We ran optB86b-vdW on PdCo4 (C2/m, no. 12) and found that its density of electronic states g(E) within roughly 0.4 eV on either side of the Fermi level is 1.092 states/eV per atom, its DOS spin polarization near EF is -63.84 % and its max. atomic spin moment ms is 1.691 Bohr magnetons.

When TaWS4 (P-6m2, no. 187) is calculated with rev-vdW-DF2, the density of electronic states g(E) within roughly 0.4 eV on either side of the Fermi level is 0.332 states/eV per atom.

We ran PBE on LiMg (P-6m2, no. 187) (1 + 1 superlattice) and found that its density of electronic states g(E) within roughly 0.4 eV on either side of the Fermi level is 0.452 states/eV per atom.

When ZrTiSe4 (P-3m1, no. 164) (2 + 2 superlattice) is calculated with LDA, the density of electronic states g(E) within roughly 0.4 eV on either side of the Fermi level is 0.293 states/eV per atom.

When Li2MgAg (P4/mmm, no. 123) (1 + 1 superlattice) is calculated with r2SCAN, the density of electronic states g(E) within roughly 0.4 eV on either side of the Fermi level is 0.323 states/eV per atom, the G_VRH is 14.12 GPa, the E_Hill is 37.32 GPa and the Voigt-Reuss-Hill Poisson ratio ν_VRH is 0.322.

We ran r2SCAN on tungsten tetraboride (Immm, no. 71) and found that its density of electronic states g(E) within roughly 0.4 eV on either side of the Fermi level is 0.097 states/eV per atom.

When Ti2CoRuPt2Cu2 (Pmmm, no. 47) (1 + 1 superlattice) is calculated with PBEsol (remark: doubtful), the density of electronic states g(E) within roughly 0.4 eV on either side of the Fermi level is 0.486 states/eV per atom and the DOS spin polarization near EF is -7.59 %.

We ran optB88-vdW on Pd2Cu2InSnBi2 (P3m1, no. 156) (2 + 2 superlattice) and found that its density of electronic states g(E) within roughly 0.4 eV on either side of the Fermi level is 0.422 states/eV per atom.

When TaVC2 (Imm2, no. 44) is calculated with PBEsol, the density of electronic states g(E) within roughly 0.4 eV on either side of the Fermi level is 0.819 states/eV per atom.

We ran PBEsol on YPtZn (I4mm, no. 107) and found that its density of electronic states g(E) within roughly 0.4 eV on either side of the Fermi level is 0.405 states/eV per atom.

When NbW2CrAsP (P4mm) (1 + 1 superlattice) is calculated with r2SCAN, the density of electronic states g(E) within roughly 0.4 eV on either side of the Fermi level is 0.493 states/eV per atom.

When In2NAs (P-4m2, no. 115) is calculated with r2SCAN+D4, the density of electronic states g(E) within roughly 0.4 eV on either side of the Fermi level is 0.175 states/eV per atom.

We ran LDA on Ni2GaAl (P4/mmm) and found that its density of electronic states g(E) within roughly 0.4 eV on either side of the Fermi level is 0.441 states/eV per atom.

We ran LDA on Mn2Ni2SeSTe2 (P3m1, no. 156) (1 + 1 superlattice) and found that its density of electronic states g(E) within roughly 0.4 eV on either side of the Fermi level is 0.594 states/eV per atom, its DOS spin polarization near EF is 12.30 % and its max. atomic spin moment ms is 3.750 Bohr magnetons.

When Ta3Nb3C2N4 (Pmm2, no. 25) (2 + 2 superlattice) is calculated with LDA, the density of electronic states g(E) within roughly 0.4 eV on either side of the Fermi level is 0.365 states/eV per atom.

We ran r2SCAN+rVV10 on NbWS2Te2 (R3m, no. 160) (1 + 1 superlattice) (remark: doubtful) and found that its density of electronic states g(E) within roughly 0.4 eV on either side of the Fermi level is 0.420 states/eV per atom.

We ran PBE on PdPtGeSi (Pmn21) (2 + 2 superlattice) and found that its density of electronic states g(E) within roughly 0.4 eV on either side of the Fermi level is 0.261 states/eV per atom.

When W3Re (P2/m) is calculated with PW91, the density of electronic states g(E) within roughly 0.4 eV on either side of the Fermi level is 0.704 states/eV per atom.

When Ba2CuO2Te (P4/mmm, no. 123) is calculated with PBE+U, the density of electronic states g(E) within roughly 0.4 eV on either side of the Fermi level is 0.308 states/eV per atom.

When BaSrPt2Al2 (Pmm2) (1 + 1 superlattice) is calculated with PBE, the density of electronic states g(E) within roughly 0.4 eV on either side of the Fermi level is 0.676 states/eV per atom.

When cubic perovskite SrTaO3 (Pm-3m) is calculated with r2SCAN (remark: doubtful), the density of electronic states g(E) within roughly 0.4 eV on either side of the Fermi level is 0.225 states/eV per atom.

When NiCu (P-3m1, no. 164) is calculated with LDA, the density of electronic states g(E) within roughly 0.4 eV on either side of the Fermi level is 1.010 states/eV per atom, the DOS spin polarization near EF is -53.06 % and the max. atomic spin moment ms is 0.487 Bohr magnetons.

When LiSc (P4/mmm, no. 123) (1 + 1 superlattice) is calculated with LAK, the density of electronic states g(E) within roughly 0.4 eV on either side of the Fermi level is 1.030 states/eV per atom.

When TiHfCN (P4/mmm, no. 123) is calculated with SCAN, the density of electronic states g(E) within roughly 0.4 eV on either side of the Fermi level is 0.296 states/eV per atom.